With r2SCAN, we obtain for Ag2TeS3 (Cc) a magnetization M of 0.00 μB per atom.

Calculations on BOF (P6_3, #173) with r2SCAN yield a magnetization M of 0.00 μB per atom.

Calculations on Fe2Y5O12 (C2/m, #12) with r2SCAN+U yield a magnetization M of 0.37 μB per atom.

With rev-vdW-DF2, we obtain for PbTl2Te2 (R-3m, #166) a magnetization M of 0.00 μB per atom.